Crystal & Space group & Case & measured & Functional & Remark & Result \\
\hline
orthorhombic TiMo$_{3}$CN & Imm2 & - & - & PET-OMAD-S (machine-learned potential) & - & lowest optical phonon at the zone centre (negative if imaginary) 157.6 cm⁻¹ \\
RuIr & P-6m2 & (11-20) surface, 6.8 Å film & - & DFT-PBE & - & work function 4.61 eV \\
monoclinic Ti$_{2}$MoWS$_{8}$ & Pm & - & - & r2SCAN+D3(BJ) & - & computed band gap 0.00 eV \\
In2GaAsSb2 & P3m1 & Te substituting for Sb (next to 1 Ga and 3 In), 1 in 12 & - & PW91 & - & computed gap between filled and empty levels 0.000 eV \\
cubic Ni(001) slab & Fm$\bar{3}$m & 21.1-Å-thick slab & Ni (Fm-3m): mean surface energy = 1.73 J/m² & DFT-PBE & - & surface energy 2.27 J/m² \\
monoclinic Pb$_{4}$S$_{3}$O & Pm & - & - & rVV10 & doubtful: the cell and its end members may not have kept one structure & energy of mixing from PbO and PbS in the Pbcm structure 98.61 meV/atom \\
BaTl2 & P63/mmc & (10-11) surface, 8.0 Å film & - & DFT (LDA) & - & work function 3.40 eV \\
Ga2TeSe & P3m1 & sheet, 1 layer & - & PBE+D3(BJ) & - & cleavage energy 0.31 J/m² \\
triclinic Sb$_{4}$SeTe$_{5}$ & P$\bar{1}$ & - & - & revPBE+D3(BJ) & - & volume 29.9 Å³ per atom \\
hexagonal AgZn$_{2}$ & P6$_{3}$/mmc & - & - & DFT-r2SCAN & doubtful: the k-mesh, or the interpolation on it, may be too coarse & lattice constant a 5.087 Å; lattice constant c 8.038 Å \\
tetragonal TlInTe$_{5}$ & I$\bar{4}$ & - & - & MACE-MPA-0 (machine-learned potential) & - & transverse speed of sound in a polycrystal 1.105 km/s; elastic Debye temperature 110.7 K \\
tetragonal Co$_{2}$HfSi$_{2}$(100) slab & I4/mmm & 7.4-Å-thick slab & - & PET-OMat-S (machine-learned potential) & - & surface energy 2.45 J/m² \\